Computed values

compound  space group  case  functional  remark  theoretical direct band gap [eV]  experimental value
Mg3V2O8 (magnesium orthovanadate)  #64  -0.5% biaxial strain in the (001) plane  DD-RSH-CAM  -  7.004  unstrained Mg3V2O8 (Cmce): optical gap 3.85 eV (fundamental absorption boundary, optical absorption)
GaIn2F5  #107  -1% uniaxial strain along [110]  rVV10  -  2.649  -
ordered In0.4Ga0.2Al0.4P  #119  +0.75% shear strain between [110] and [001]  RS-DDH  -  2.192  -
Ga2InBAs4  #160  -2.4% biaxial strain in the (0001) plane, other dimensions held  HISS  doubtful  0.543  -
AgCNS  #160  +1% uniaxial strain along [1-100]  r2SCAN  -  2.992  -
ordered AgAlS0.5Se1.5  #5  -  PBEsol  -  1.290  -
La2S2Te  #71  -  LAK  -  2.587  -
tetragonal silicon disulfide  -  +0.8% biaxial strain in the (100) plane  HSE06  -  4.406  -